We ran PBE on orthorhombic CoFe2 in Fmmm and found that its density of states within about 0.2 eV of the Fermi level is 0.609 states/eV per atom, its mean Fermi velocity is 4.133 10⁵ m/s, its spin polarisation near the Fermi level is -43.57 % and its largest spin moment on one atom is 2.590 μB.

When orthorhombic TaW in Cmmm is calculated with PBEsol, the density of states within about 0.2 eV of the Fermi level is 0.712 states/eV per atom and the mean Fermi velocity is 6.610 10⁵ m/s.

We ran PBEsol on GaAl2 in P-3m1 (+3% shear strain between [1-100] and [0001]) and found that its density of states within about 0.2 eV of the Fermi level is 0.384 states/eV per atom, its energy relative to the unstrained cell is 0.391 meV/atom and its shear stress is 0.166 GPa.

We ran r2SCAN on Ta4Cr2N3 in C2/m and found that its density of states within about 0.2 eV of the Fermi level is 0.493 states/eV per atom, its spin polarisation near the Fermi level is 47.39 % and its largest spin moment on one atom is 2.126 μB.

We ran revPBE on hexagonal WRuSi in P-62m (remark: doubtful: the average over energy may be far from the value at the Fermi level itself, and can even change the other way) and found that its density of states within about 0.2 eV of the Fermi level is 0.945 states/eV per atom.

We ran PBEsol+D3(BJ) on trigonal LiIn2 in P-3m1 (remark: doubtful) and found that its density of states within about 0.2 eV of the Fermi level is 0.292 states/eV per atom.

When rhombohedral Ti2CSi in R-3m (-0.75% isotropic strain within the (10-10) plane) is calculated with PBEsol, the density of states within about 0.2 eV of the Fermi level is 0.454 states/eV per atom, the mean Fermi velocity is 4.177 10⁵ m/s, the energy relative to the unstrained cell is 1.506 meV/atom and the mean in-plane stress, positive in tension is -2.692 GPa.

We ran PBE on WRu in P4/mmm and found that its density of states within about 0.2 eV of the Fermi level is 0.990 states/eV per atom and its mean Fermi velocity is 5.965 10⁵ m/s.